First-principles data

At the DFT-PBEsol level, dicobalt boride (Co2B) (space group I4/mcm, No. 140) shows a magnetic moment of 0.55 μB/atom. In the lab, it shows a saturation moment per atom of 0.507 μB (printed per 3d atom).

At the vdW-DF-C09 level, IrOS (space group Cmmm, No. 65) shows a formation energy of -0.71 eV/atom.

According to DFT (LDA), InAl2As3 (space group I-4m2) has a lattice constant a of 4.084 Å, a lattice constant c of 17.28 Å, a density of 4.534 g/cm³ and a mean distance to the nearest neighbour of 2.475 Å.

According to DFT-PBEsol, Zr3Ge3Si6N16 (space group P1) has a volume of 12.4 Å³/atom.

At the GFN1-xTB (tight binding) level, WS3 (space group Pm-3m) (+2.4% biaxial strain in the (111) plane, other dimensions held) shows an energy relative to the unstrained cell of 20.05 meV/atom and a mean in-plane stress, positive in tension of 4.907 GPa.

At the DFT (LDA) level, In3Cl2I (space group P-6m2) (remark: doubtful: it includes the strain energy of another functional's geometry) shows a formation energy of -0.76 eV/atom.

According to DFT-PBEsol, Mo2Co (space group I4/mcm, No. 140) has a density of states within about 0.2 eV of the Fermi level of 1.057 states/eV per atom, a Drude plasma energy (mean over directions) of 4.212 eV, a Drude plasma energy (along c) of 4.622 eV, a resistivity times mean free path, ρλ (mean over directions) of 8.279 10⁻¹⁶ Ω m², a resistivity times mean free path, ρλ (in the basal plane) of 9.377 10⁻¹⁶ Ω m² and a resistivity times mean free path, ρλ (along c) of 6.707 10⁻¹⁶ Ω m².

At the PET-OMat-S (machine-learned potential) level, HfW2N3 (space group P2/m, No. 10) shows a shear modulus (Hill average) of 67.93 GPa, a Young's modulus (Hill average) of 188.4 GPa, a Poisson's ratio (Hill average) of 0.386, a longitudinal speed of sound in a polycrystal of 4.920 km/s, a transverse speed of sound in a polycrystal of 2.117 km/s and an elastic Debye temperature of 322.8 K.

At the DFT-PBEsol level, scandium chromite (ScCrO3) (space group P4mm, No. 99) (at 6 gigapascals) shows a magnetic moment of 0.59 μB/atom.

At the GFN1-xTB (tight binding) level, Si2CGe (space group I-42d, No. 122) (+1% equibiaxial strain in (001)) shows an electron effective mass of 0.32 m_e.

At the DFT (LDA) level, cubic perovskite caesium magnesium fluoride shows a bulk modulus of 90 GPa.

At the WC level, TiMo (space group Cmmm, No. 65) shows a formation energy of -0.09 eV/atom.

At the SevenNet-l3i5 (machine-learned potential) level, VGeGa (space group Fdd2) shows a bulk modulus of 152 GPa.

According to MACE-MPA-0 (machine-learned potential), Sr2LaTaP4 (space group C2/m, No. 12) has a shear modulus (Hill average) of 37.31 GPa, a Young's modulus (Hill average) of 94.00 GPa, a Poisson's ratio (Hill average) of 0.260, a longitudinal speed of sound in a polycrystal of 4.697 km/s, a transverse speed of sound in a polycrystal of 2.676 km/s and an elastic Debye temperature of 304.2 K.

At the PET-OMat-S (machine-learned potential) level, Mn6GaCuN2 (space group Fm-3m, No. 225) shows a shear modulus (Hill average) of 62.15 GPa, a Young's modulus (Hill average) of 161.0 GPa, an elastic constant C11 of 229.9 GPa, an elastic constant C12 of 81.81 GPa and an elastic constant C44 of 55.28 GPa.

According to DFT-PBEsol, Pb3SSe2 (space group P-3m1, No. 164) has a lattice constant a of 4.265 Å, a lattice constant c of 10.46 Å, a density of 8.180 g/cm³ and a mean distance to the nearest neighbour of 3.004 Å.

According to DFT-PBEsol, GaSc3O6 (space group R3, No. 146) (remark: doubtful) has a hole mass (harmonic mean over directions) of 1.552 m_e.

According to DFT (LDA), ScInN2 (space group P3m1) (remark: doubtful) has a hole mass (harmonic mean over directions) of 0.602 m_e.

According to HSE06@PBE, ordered Sn0.5Ge0.5S0.25Se0.5Te0.25 (space group Pm, No. 6) (at 1.5 gigapascals) (remark: doubtful: the step to a band edge, which was taken from another method's bands, may not hold here) has a calculated smallest direct gap of 0.661 eV.

According to PET-MAD-S 1.6 (machine-learned potential), ordered Sn0.5Ge0.5O2 (space group P21/c, No. 14) (+0.8% equibiaxial strain in (001)) has an energy relative to the unstrained cell of 1.841 meV/atom and a mean in-plane stress, positive in tension of 3.682 GPa.

At the DFT-PBE level, ordered Ni2In0.5Ga0.5Sn (space group Pmmm, No. 47) shows a density of states within about 0.2 eV of the Fermi level of 0.330 states/eV per atom.

At the MACE-MPA-0 (machine-learned potential) level, Sc2GeSnO7 (space group Cm, No. 8) (remark: without LO-TO splitting) shows a highest zone-center phonon of 879 cm-1.

At the DFT (LDA) level, TiTaSiGe (space group Pmm2, No. 25) ([010] axis strained by +2%, remaining dimensions unchanged) shows a density of states within about 0.2 eV of the Fermi level of 0.561 states/eV per atom.

At the DFT (LDA) level, ordered Hf0.5Zr0.5GeO4 (space group I-4, No. 82) shows an electron effective mass of 0.77 m_e.

At the GW (G0W0@PBE) level, tetragonal perovskite lead(II) titanate shows a calculated smallest direct gap of 4.398 eV.

At the DFT-PBEsol level, Bi2ScAlO6 (space group P4/mmm, No. 123) (at 3 gigapascals) shows an electron effective mass of 0.16 m_e.

At the DFT-PBEsol level, CdHgZnSe3 (space group C2221, No. 20) shows a formation energy of -0.46 eV/atom.

At the DFT-PBE level, Pb2ZrSnO6 (space group P4mm, No. 99) (P4mm ordering, 67% unlike pairs) shows an energy relative to the I4mm order of 7.599 meV/atom.

According to MACE-MPA-0 (machine-learned potential), ordered Sn0.5Si0.5O2 (space group C2, No. 5) (+1.5% [010] uniaxial strain) has a volume of 18.9 Å³/atom.

At the rev-vdW-DF2 level, HfZr2VSe8 (space group P3m1, No. 156) (using the HfZr2VS8 cell parameters) shows a magnetic moment of 0.09 μB/atom.

According to DFT-PBEsol, Fe2Pt3Ni3 (space group P4mm) has a density of states within about 0.2 eV of the Fermi level of 0.917 states/eV per atom, a spin polarisation near the Fermi level of -57.38 % and a largest spin moment on one atom of 3.031 μB.

According to EAM (force field), CuCo2Ni (space group Pmm2, No. 25) (strained +2.25% in shear between [100] and [001]) has an energy relative to the unstrained cell of 1.126 meV/atom and a shear stress of 1.421 GPa.